{"compound": "short-circuited TiN(111)/Hf₀.₅Zr₀.₅O₂(001)/TiN(111) capacitor with a polar Pca2_1 film and Ti-terminated electrodes", "system": "8 cation planes thick, ordered alloy, rock-salt TiN strained to fit the film, abrupt single-domain model, polarization counted from cubic fluorite, polarized from bottom to top, with one added O atom between cation planes 7 and 8 from the bottom, one per 79 Å², neutral cell, planes counted from the interface that the polarization points away from", "method": "r2SCAN+rVV10", "remark": "not checked against measurements; the added atom left the layer that it was put in; the film became distorted at an interface", "band shift due to the defect at cation plane 7, relative to EF [eV]": -0.12, "band shift due to the defect at cation plane 8, relative to EF [eV]": -0.03}